Calculated properties

At the LAK on r²SCAN geometries level, a Ga atom (bonded to 5 O at 1.91 to 1.99 Å) in amorphous oxide with a metal composition of In:Ga:Zn = 2:1:2 (undefected host, quenched structure no. 1) (remark: such values missed their lab check; a learned potential made the glass) shows a ⁷¹Ga quadrupolar coupling constant C_Q of 10.2 MHz.
According to LAK with a full core hole on r²SCAN geometries, an O atom (neighbours Zn at 1.84 Å (which has 4 O), In at 2.04 Å (5 O), In at 2.05 Å (5 O)) in InGaZnO4 in a low-density amorphous state at 4.75 g/cm³ (pristine structure from quench run 1, 1 eV line broadening, absolute energy scale set by the measured peak of ZnO) (remark: not checked against measurements; a learned potential made the glass) has an absolute height of the 1st of 4 peaks in the oxygen K-edge absorption spectrum of 0.82 Mb, an oxygen K-edge photoabsorption cross section at peak 2 of 4 of 0.72 Mb, an O K-edge absorption cross section at the 3rd of 4 peaks of 0.57 Mb and an absolute height of the 4th of 4 oxygen K-edge XAS peaks of 0.46 Mb.
At the r²SCAN level, dissolved Hf in TiSi2 in Fddd (rich limits set by the pure elements or spontaneous vacancies, ignoring other compounds) (remark: this method missed its lab check; this route is in doubt) shows a Ti-rich equilibrium activation enthalpy of diffusion via V_Ti, with its most stable site as the zero of energy of 8.09 eV and a Q (V_Ti mechanism, equilibrium, Si-rich, from the most stable site) of 6.50 eV.
According to r²SCAN + a Boltzmann size-effect model, Mg2Cu in Fddd, #70 ((101)-oriented top face, current lying in the (101) plane and normal to [010], single-crystalline, specularity p = 0, setting with a < b < c) (remark: not checked against measurements; its bulk resistivity comes from a calculation that missed its lab check) has an electrical resistivity as a 5 nm thin film at 295 K of 22.5 μΩ·cm, an electrical resistivity as a 10 nm thin film at 295 K of 15.5 μΩ·cm and an electrical resistivity as a 20 nm thin film at 295 K of 11.5 μΩ·cm.
According to PBE0-D3(BJ), the gas-phase reaction SiH3(SMe) → SiH2 + MeSH (remark: not checked against measurements; the saddle lies below the separated products) has an enthalpy of activation at 298 K (one step) of 235.9 kJ/mol and a one-step activation entropy at 298 K and 1 bar of 4 J/(mol K).
At the r²SCAN+rVV10//rev-vdW-DF2 level, the decomposition of surface-bound CH2CH to surface-bound CH2 and CH on silicon-terminated tetragonal MoSi2(112) (remark: not checked against measurements; the surface itself rearranges) shows a surface reaction energy ΔE, each adsorbate in its own cell of -0.48 eV.
At the LAK on r²SCAN geometries level, a metal with a share of the trapped electrons at an O vacancy holding one H (charge -1; with two electrons trapped on metals) in amorphous indium-gallium oxide (1:1 In:Ga) (remark: such values missed their lab check; a learned potential made the glass; some sites may ionize in a larger cell; most sites are probably less stable than at charge +1) shows a mean absolute ⁷¹Ga quadrupolar coupling constant C_Q over 4 sites where that atom is Ga of 28.1 MHz, a minimum magnitude of C_Q(⁷¹Ga) over 4 such Ga sites of 12.5 MHz, a greatest absolute value of e²qQ/h (C_Q) for ⁷¹Ga among 4 such sites occupied by gallium of 54.0 MHz and a 1σ scatter in the magnitude of C_Q(⁷¹Ga) over 4 sites occupied by Ga of 18.5 MHz.
At the rev-vdW-DF2 level, CCHCH(O)CHCCC* on Ru(10-11) shows a net Bader charge of the adsorbate of -2.00 e, an adsorbate-induced work function change, one adsorbate per 0.93 nm² of -0.54 eV and a highest-frequency harmonic mode of the adsorbate of 3005 cm⁻¹.
According to LAK with a full core hole on r²SCAN geometries, an O atom (neighbours Ga at 1.85 Å (which has 5 O), Zn at 1.92 Å (4 O), Zn at 1.94 Å (4 O)) in amorphous oxide with a metal composition of In:Ga:Zn = 1:3:2 (pristine structure from quench run 3, 1 eV line broadening, absolute energy scale set by the measured peak of ZnO) (remark: not checked against measurements; a learned potential made the glass) has an absolute height of the 1st of 3 peaks in the oxygen K-edge absorption spectrum of 1.23 Mb, an oxygen K-edge photoabsorption cross section at peak 2 of 3 of 0.47 Mb and an O K-edge absorption cross section at the 3rd of 3 peaks of 0.48 Mb.
According to r²SCAN+rVV10, a slab model of the orthorhombic Pca21 ZrO2 (110) surface (free-standing, 16 cation layers) (without surface passivation, polar axis along [001]) (remark: not checked against measurements) has a surface excess stress parallel to the cell edge of length 5.08 Å (positive values indicate tension) of -2.33 N/m, an in-plane surface stress normal to the 5.08 Å lattice vector (positive = tensile) of 0.76 N/m and an abs. shear surface stress (along the 5.08 Å cell axis) of 0.02 N/m.
At the rev-vdW-DF2 on r²SCAN+rVV10 geometries level, one Ne atom in amorphous phase of TiO2 (lowest-energy solute site in one amorphous cell, centred 2.58 Å from the nearest atom of the solute-free host, minimum solute–host separation r(Ne–O) = 2.65 Å) (remark: not checked against measurements; a learned potential made the glass) shows an energy of solution from the gas phase (negative if energetically favourable) of 0.08 eV.
According to r²SCAN-D4//ωB97X-D3(BJ), the ionizing collision of an electron with a free VCl molecule yielding V + Cl⁺ + 2e (remark: not checked against measurements; a ground state's spin is unsure) has an E_th (thermochemical, 0 K) of 17.96 eV.
At the dielectric-dependent range-separated hybrid r²SCAN level, adsorbed Se atom (Se_ad) on free-standing monolayer 1T-SnSe2 shows a most stable charge state for E_F at midgap of 0.00 e, a q_max (stable charge states) of 2 e and a lower limit of the stable charge-state range of 0.00 e.
According to harmonic transition-state theory on optB88-vdW//rev-vdW-DF2, the reaction cyclo[CCCCHCHCH]* → CCHCHCHCC* on Al-terminated RuAl(100) (remark: the same calculation in rev-vdW-DF2 missed its lab check on barriers; only an estimate, as no saddle converged) has a log10 of the rate constant of the forward reaction in s⁻¹ at 200 °C of -10.4, a log10 of the rate constant of the forward reaction in s⁻¹ at 300 °C of -6.3, a log10 of the rate constant of the forward reaction in s⁻¹ at 400 °C of -3.4 and a log10 of the reverse rate constant in s⁻¹ at 300 °C of 5.3.
According to HSE06 on r²SCAN geometries, an O atom (bonded to 1 Ga and 3 Zn; 2.90 Å from the defect) at an O vacancy holding one H (charge +1; as H on metal; the missing O was bonded to 1 In and 3 Zn; nearest metals Zn at 1.7 Å, Zn at 1.9 Å, In at 2.2 Å, Zn at 2.5 Å and Ga at 3.6 Å) in amorphous oxide with a metal composition of In:Ga:Zn = 1:1:4 (remark: such values missed their lab check; a learned potential made the glass) has an electric quadrupole coupling constant C_Q of the O-17 nucleus of -3.34 MHz.
According to optB88-vdW//rev-vdW-DF2, the reaction Rh(EtCp)(cod)* + H* → Rh(cod)* + EtCpH* on Rh(111) (EtCpH: 1-ethylcyclopentadiene, cod: 1,5-cyclooctadiene) (remark: the same calculation in rev-vdW-DF2 missed its lab check; only an estimate, as no saddle converged; further bonds break past the saddle) has a transition-state energy relative to the separately adsorbed reactants of 0.94 eV.
At the HSE06 level, a Mg substitutional on Hf in monoclinic HfO2 in P21/c, #14 (spin-polarized, total moment 1 μB at charge state +1 and 0 μB at charge state 0) (remark: the same atoms are lower as another defect; the host also self-traps holes; from an extrapolated curve; such barriers missed their lab check, and real ones can be far lower) shows a classical barrier for hole capture at charge state 0 (configuration-coordinate diagram) of 0.04 eV and a Marcus barrier for hole capture in charge state 0 of 0.07 eV.
At the r²SCAN with HSE06 band edges level, Ta in an interstitial position in α-Si3N4 (remark: a lower state may be missing; spin-orbit coupling matters here, and is left out; less sure for a partly filled d or f shell; an unsure finite-size correction; the host's gap may be too narrow) shows a (3+/2+) defect level above the top of the valence band of 2.18 eV and a (3+/2+) defect level below the bottom of the conduction band of 3.95 eV.
According to rev-vdW-DF2, the band of the rock of CH3 bonded to N (the 3rd highest in wavenumber of 3 such; 2 modes per cell) at the reacting site after the step O-H* + Mo(NtBu)2(NMe2)2 → O-Mo(NtBu)2(NMe2)* + HNMe2 on hydroxylated (101) face of α-cristobalite SiO2 with 4.9 OH nm⁻² present as single silanols (1.6 nm² surface cell) (remark: not checked against measurements; the product may have lower forms) has an out-of-plane IR intensity per cell of 15 km/mol.
At the r²SCAN level, the CsCl-type NiAl(110) / C54 TiSi2(001) junction (order: bottom to top, matched surface cells: 8:5, maximum strain: 1.9%, rotation of close-packed rows from the preceding crystal's: 24°, axis convention: a < b < c) (remark: an idealized interface) shows a net Bader charge per unit area on the bottom NiAl layer of 0.6 e/nm² and a net areal Bader charge of the upper TiSi2 layer of -0.6 e/nm².
According to ωB97M-V/SMD//B3LYP-D4, acidic Si–O hydrolysis (cluster: Si(CH3)2(OH)-OSi(OH)3, model for: low-k SiCOH, etchant: aq. H3O⁺) (3 added explicit waters, c(etchant) = 1 mol/L, along the associative path) (remark: this method missed its lab check; probably too high, as the hydronium must stay beside the bond) has a Gibbs free energy barrier at 25 °C (largest rise from the reactants or any preceding minimum) of 95.1 kJ/mol, a log10 of the Eyring rate constant per bond (s⁻¹) at 25 °C and 1 M etchant of -3.9 and a per-bond log_10(k_TST/L mol⁻¹ s⁻¹) at 25 °C in the dilute limit of -3.9.
According to LC-ωPBE-D3(BJ)/SMD//B3LYP-D4, W–O scission by 2 HF(aq) in the WO2(OH)-OWO2OH cluster representing WO3 (route starting with metal binding of the new group, in 1 M pre-associated etchant with 3 extra explicit solvent waters) (remark: this method missed its lab check; in ωB97M-V/SMD it lies below a neighboring minimum, so is no barrier from that side; includes the metal's uptake of water; the metal may hold too few waters; forms with a further bridge, which can be much lower, were left out) has an activation free energy from the separated reactants to the first transition state (W–F bond formation) at 25 °C of 11.1 kJ/mol.
At the rev-vdW-DF2 level, an adlayer of atomic Al on Cu(111) (0.9 nm² cell) (remark: lies above a mixture of thinner and denser layers in rev-vdW-DF2) shows a φ (coverage 4.4 nm⁻²) of 4.54 eV, a mean net charge per adsorbate from Bader analysis, coverage 4.4 per nm² of 0.55 e, a φ (coverage 6.7 nm⁻²) of 4.54 eV, a mean net charge per adsorbate from Bader analysis, coverage 6.7 per nm² of 0.50 e, a φ (coverage 8.9 nm⁻²) of 4.47 eV and a mean net charge per adsorbate from Bader analysis, coverage 8.9 per nm² of 0.43 e.
At the rev-vdW-DF2 level, Co(CO)3 adsorbed on Si-terminated CoSi2(111) precovered with 2.7 O per nm² (1.12 nm² cell) (remark: the surface itself rearranges) shows a net Bader charge of the adsorbate of -0.23 e, an adsorption-induced work function change of -0.03 eV and a highest-frequency harmonic mode of the adsorbate of 2043 cm⁻¹.